orthorhombic Co₄Ir₂MoNb [Cmmm, No. 65]; r2SCAN; N(E) within ~0.2 eV of EF: 0.449 states/eV per atom; spin polarisation near the Fermi level: -36.76 %; highest spin magnetic moment among all atomic sites: 0.820 μB
trigonal AlCuF₆ [P-3, No. 147], -1.6% (0001) biaxial strain; MACE-MPA-0+D3(BJ) (machine-learned potential); V/N: 11.2 Å³ per atom
orthorhombic Sn₃Pd₂RhY₂La [Amm2, No. 38]; LAK; calculated bandgap: 0.00 eV
LiO2I [P42/ncm]; PBEsol+D3; lowest zone-center optical phonon frequency (negative if imaginary): 72.53 cm^-1